Computed values

Q: What does r²SCAN+D4 give for a (001)-oriented W$_{3}$Se$_{2}$S$_{12}$ surface (P1)?
A: The surface energy per unit area is 0.1 J m-2.

Q: What does r²SCAN+rVV10 give for a (2$\bar{1}$$\bar{1}$3)-oriented Al$_{3}$RhO$_{6}$ surface (R3) (remark: may be polar)?
A: The surface energy per unit area is 2.4 J m-2.

Task: estimate the r2SCAN result for a (011)-oriented TaMnAl surface (Imma).
Answer: surface energy per unit area 2.4 J m-2

Q: What does r2SCAN give for the (131) surface of Cu4PdO5 (Cccm)?
A: The surface energy per unit area is 1.2 J m-2.

Q: What does r2SCAN give for a (001)-oriented LiLu(NO$_{3}$)$_{3}$Cl surface (P1)?
A: The surface energy per unit area is 0.1 J m-2.

Q: What does r2SCAN give for a (20$\bar{2}$1)-oriented DyPtAu surface (P$\bar{6}$2m)?
A: The surface energy per unit area is 1.2 J m-2.

Q: What does r2SCAN give for the (122) surface of FeCo2B (Pnma)?
A: The surface energy per unit area is 2.8 J m-2.

Q: What does r2SCAN give for the (311) surface of Cs6BaCl8 (Fm-3m)?
A: The surface energy per unit area is 0.2 J m-2.

Q: What does r2SCAN give for a (110)-oriented MnCo$_{2}$As surface (I$\bar{4}$m2)?
A: The surface energy per unit area is 1.0 J m-2.

Q: What does r2SCAN give for a (001)-oriented NaPbSmO$_{4}$ surface (P4$_{1}$22)?
A: The surface energy per unit area is 0.8 J m-2.

Q: What does r2SCAN give for a (12$\bar{3}$1)-oriented Ti$_{3}$Se$_{4}$ surface (P6$_{3}$/m)?
A: The surface energy per unit area is 0.7 J m-2.

Q: What does r2SCAN give for a (210)-oriented germanium dioxide surface (Fd$\bar{3}$m)?
A: The surface energy per unit area is 1.2 J m-2.

Task: estimate the r2SCAN result for a (010)-oriented Y$_{2}$CrNiSi$_{4}$ surface (Pmmn).
Answer: surface energy per unit area 1.4 J m-2

Q: What does r2SCAN give for the (110) surface of Ti2P (Pnnm)?
A: The surface energy per unit area is 2.2 J m-2.

Task: estimate the r²SCAN+rVV10 result for the (02-21) surface of PbBiTe3 (R-3).
Answer: surface energy per unit area 0.1 J m-2

Q: What does r2SCAN give for a (130)-oriented barium titanium sulfide surface (Cc)?
A: The surface energy per unit area is 0.4 J m-2.

Task: estimate the r²SCAN+rVV10 result for a (111)-oriented CoZn$_{2}$Sn surface (P4$_{2}$/mnm) (no spin).
Answer: surface energy per unit area 1.3 J m-2

Q: What does r²SCAN+rVV10 give for a (100)-oriented Hg$_{3}$Cd$_{4}$Te$_{6}$I$_{2}$ surface (Cm)?
A: The surface energy per unit area is 0.3 J m-2.

Q: What does r2SCAN give for a (101)-oriented CaMnZnP$_{2}$ surface (P2/m)?
A: The surface energy per unit area is 0.9 J m-2.

Q: What does r2SCAN give for the (10-10) surface of GaTi3N2 (P63/mmc)?
A: The surface energy per unit area is 2.2 J m-2.

Task: estimate the r²SCAN+rVV10 result for a (101)-oriented Fr$_{4}$SnTe$_{4}$ surface (P$\bar{4}$2$_{1}$c).
Answer: surface energy per unit area 0.2 J m-2

Task: estimate the r2SCAN result for a (110)-oriented Sr$_{2}$Bi$_{2}$O$_{7}$ surface (Imma) (remark: may be polar).
Answer: surface energy per unit area 1.0 J m-2

Task: estimate the r2SCAN result for a (20$\bar{2}$3)-oriented WTc$_{3}$C$_{2}$ surface (P$\bar{6}$m2).
Answer: surface energy per unit area 3.4 J m-2

Q: What does r2SCAN give for a (010)-oriented Mo$_{6}$Co$_{5}$Si$_{7}$ surface (Ama2) (no spin)?
A: The surface energy per unit area is 2.5 J m-2.